formula & case & method & remark & core-level N 1s binding-energy shift (relative to N bonded to 2 C and Mg in gaseous Mg(iPr-amd)2) [eV] \\
\hline
silanol-terminated SiO₂ (α-cristobalite, (101) face) with 4.9 single ≡Si–OH sites per nm² & N atom (in C16H36MgN4; bonded to 2 C and Mg; one of 2 alike) of reacted bis(N,N'-diisopropylacetamidinato)magnesium (turned into C16H36MgN4 (with H2 from the slab, on O)), 0.61 nm⁻² coverage & PBEsol ΔSCF on r²SCAN+rVV10 geometries & not checked against measurements; other products may be lower & 1.44 \\